CCHCHCHCCHCH2CO/Rh(211)
functional: rev-vdW-DF2
shortest bond from adsorbate C to surface Rh: 1.97 Å
shortest bond from adsorbate O to surface Rh: 2.15 Å
longest C-C bond length within the adsorbate: 1.53 Å
C-O bond length within the adsorbate: 1.28 Å